Computed values

gas-phase dissociative electron attachment e⁻ + Zr(OEt)2 → Zr(OEt)⁻ + OEt by r²SCAN-D4//ωB97X-D3(BJ) (remark: not checked against measurements; a ground state's spin is unsure; a structure keeps a stray imaginary mode) -> thermodynamic threshold (T = 0 K) 4.34 eV
process e⁻ + CH2CN → CN + CH2⁻ (dissociative attachment, gas phase), parent molecule: cyanomethyl radical by r²SCAN-D4//ωB97X-D3(BJ) (remark: not checked against measurements) -> thermodynamic threshold (T = 0 K) 5.38 eV
gas-phase dissociative ionization e⁻ + Ir(MeCp)(chd) → Ir(chd)⁺ + MeCp + 2 e⁻, chd: 1,3-cyclohexadiene by ωB97M-V//ωB97X-D3(BJ) (remark: not checked against measurements) -> thermodynamic threshold (T = 0 K) 11.54 eV
gas-phase dissociative electron attachment e⁻ + guan → (CH3)2CHNC(N(CH3)2)NC(CH3)2 + H⁻, parent molecule: the neutral radical of the N,N'-diisopropyl-2-dimethylamidoguanidinato ligand by r²SCAN-D4//ωB97X-D3(BJ) (remark: not checked against measurements) -> thermodynamic threshold (T = 0 K) 0.55 eV
gas-phase dissociative electron attachment e⁻ + PH2(OMe) → PH2 + OCH3⁻ by ωB97M-V//ωB97X-D3(BJ) (remark: not checked against measurements) -> thermodynamic threshold (T = 0 K) 1.91 eV
gas-phase dissociative electron attachment e⁻ + InMe(OAc) → In(OAc) + CH3⁻ by PBE0-D3(BJ)//ωB97X-D3(BJ) (remark: not checked against measurements) -> thermodynamic threshold (T = 0 K) 0.82 eV
gas-phase dissociative ionization e⁻ + Nb(NtBu)Br → Nb(NtBu) + Br⁺ + 2 e⁻ by ωB97M-V//ωB97X-D3(BJ) (remark: not checked against measurements) -> thermodynamic threshold (T = 0 K) 15.80 eV
gas-phase dissociative electron attachment e⁻ + ZnEt(nPr) → ZnEt⁻ + nPr by CCSD(T)//ωB97X-D3(BJ) (remark: not checked against measurements) -> thermodynamic threshold (T = 0 K) 2.17 eV
the gas-phase dissociative ionization e⁻ + Al(O)Me → AlO + CH3⁺ + 2 e⁻ by PBE0-D3(BJ)//ωB97X-D3(BJ) (remark: not checked against measurements) -> thermodynamic threshold (T = 0 K) 12.99 eV
appearance of H⁺ from gaseous HNiPr2 under electron impact (co-products: (CH3)2CHNHCH(CH2)CH3 + 2 e⁻), parent molecule: diisopropylamine by r²SCAN-D4//ωB97X-D3(BJ) -> thermodynamic threshold (T = 0 K) 17.69 eV
free-electron attachment to vapor-phase CF3CF=CHF with dissociation into CF3CFCF and H⁻, parent molecule: (Z)-1,2,3,3,3-pentafluoropropene by B2GP-PLYP-D3(BJ)//ωB97X-D3(BJ) (remark: not checked against measurements) -> thermodynamic threshold (T = 0 K) 4.41 eV
Br⁻ + SiHFCl⁺ ion-pair channel of gas-phase SiHFClBr under electron impact by ωB97M-V//ωB97X-D3(BJ) (remark: not checked against measurements) -> thermodynamic threshold (T = 0 K) 8.78 eV
reaction Ir(C2H4)(CO)(g) + e⁻ → Ir(CO)⁻(g) + C2H4(g) by r²SCAN-D4//ωB97X-D3(BJ) (remark: not checked against measurements; includes a large, rough spin-orbit shift) -> thermodynamic threshold (T = 0 K) 0.51 eV
appearance of H⁺ from gaseous GaH2Br under electron impact (co-products: GaHBr + 2 e⁻) by r²SCAN-D4//ωB97X-D3(BJ) (remark: not checked against measurements) -> thermodynamic threshold (T = 0 K) 16.77 eV
gas-phase negative ion formation via e⁻ + CHFCl2 → CHFCl + Cl⁻ by CCSD(T)//ωB97X-D3(BJ) (remark: not checked against measurements) -> thermodynamic threshold (T = 0 K) -0.12 eV
gas-phase electron-impact dissociative ionization e + WFCl5 → WCl5⁺ + F + 2e by B2GP-PLYP-D3(BJ)//ωB97X-D3(BJ) (remark: not checked against measurements) -> thermodynamic threshold (T = 0 K) 12.27 eV
gas-phase electron-impact dissociative ionization e + SnCl(OH)3 → Sn(OH)3⁺ + Cl + 2e by B2GP-PLYP-D3(BJ)//ωB97X-D3(BJ) (remark: not checked against measurements) -> thermodynamic threshold (T = 0 K) 11.73 eV
gas-phase dissociative electron attachment e⁻ + InMe(NHMe) → In(NHMe)⁻ + CH3 by PBE0-D3(BJ)//ωB97X-D3(BJ) (remark: not checked against measurements) -> thermodynamic threshold (T = 0 K) 0.66 eV
Br atom elimination from BBrI upon gas-phase electron capture to leave the BI⁻ anion by r²SCAN-D4//ωB97X-D3(BJ) (remark: not checked against measurements) -> thermodynamic threshold (T = 0 K) 2.57 eV
gas-phase dissociative ionization e⁻ + Cu(acac)(SMe2) → Cu(acac)⁺ + Me2S + 2 e⁻, acac: acetylacetonato by ωB97M-V//ωB97X-D3(BJ) (remark: not checked against measurements; the double hybrid and the other functionals disagree) -> thermodynamic threshold (T = 0 K) 8.99 eV
gas-phase dissociative ionization e⁻ + Ga(vinyl)3 → Ga(vinyl)2 + C2H3⁺ + 2 e⁻ by B2GP-PLYP-D3(BJ)//ωB97X-D3(BJ) (remark: not checked against measurements) -> thermodynamic threshold (T = 0 K) 12.24 eV
gas-phase dissociative electron attachment e⁻ + Ge(NMe2)4 → Ge(NMe2)3⁻ + NMe2 by r²SCAN-D4//ωB97X-D3(BJ) (remark: not checked against measurements) -> thermodynamic threshold (T = 0 K) 0.98 eV
process NO(g) + e⁻ → N(g) + O⁺(g) + 2e⁻ by PBE0-D3(BJ)//ωB97X-D3(BJ) (remark: not checked against measurements) -> thermodynamic threshold (T = 0 K) 20.34 eV
the gas-phase dissociative electron attachment e⁻ + Si(SiH3)F → Si(SiH3)⁻ + F by B2GP-PLYP-D3(BJ)//ωB97X-D3(BJ) (remark: not checked against measurements) -> thermodynamic threshold (T = 0 K) 4.25 eV
the gas-phase dissociative ionization e⁻ + Se(tBu)Cl → SeCl + tBu⁺ + 2 e⁻ by CCSD(T)//ωB97X-D3(BJ) (remark: not checked against measurements) -> thermodynamic threshold (T = 0 K) 9.42 eV
gas-phase dissociative electron attachment e⁻ + HfCpBr → HfCp + Br⁻ by PBE0-D3(BJ)//ωB97X-D3(BJ) (remark: not checked against measurements; a ground state's spin is unsure) -> thermodynamic threshold (T = 0 K) 1.56 eV
reaction NiCl2(AsH3)(g) + e⁻ → NiCl2⁻(g) + AsH3(g) by CCSD(T)//ωB97X-D3(BJ) (remark: not checked against measurements) -> thermodynamic threshold (T = 0 K) -2.41 eV
gas-phase dissociative electron attachment e⁻ + Bi(OMe)2 → Bi(OMe)⁻ + OCH3 by PBE0-D3(BJ)//ωB97X-D3(BJ) (remark: not checked against measurements) -> thermodynamic threshold (T = 0 K) 0.80 eV
gas-phase ion-pair formation e⁻ + GeH3(iPr) → GeH2(iPr)⁺ + H⁻ + e⁻ by B2GP-PLYP-D3(BJ)//ωB97X-D3(BJ) (remark: not checked against measurements) -> thermodynamic threshold (T = 0 K) 10.06 eV
electron-impact ion-pair formation from gas-phase (CF3CO)2O giving rearranged CF3C(O)OC(O)CF2⁺ and F⁻, parent molecule: trifluoroacetic anhydride by B2GP-PLYP-D3(BJ)//ωB97X-D3(BJ) (remark: not checked against measurements) -> thermodynamic threshold (T = 0 K) 9.60 eV
appearance of O⁺ from gaseous ReOF2 under electron impact (co-products: ReF2 + 2 e⁻) by PBE0-D3(BJ)//ωB97X-D3(BJ) (remark: not checked against measurements) -> thermodynamic threshold (T = 0 K) 20.39 eV
the gas-phase dissociative ionization e⁻ + TiCpH2 → TiH2⁺ (rearranged) + Cp + 2 e⁻ by r²SCAN-D4//ωB97X-D3(BJ) (remark: not checked against measurements) -> thermodynamic threshold (T = 0 K) 10.92 eV